At the HSE06 level, trigonal LaInCu2O4 (P-3m1) shows a mass density of 5.751 g/cc, an average nearest-neighbor distance of 1.949 Å, an a of 3.596 Å, a cell length c of 11.47 Å and an average In-site bond length (6 nearest neighbors) of 2.273 Å.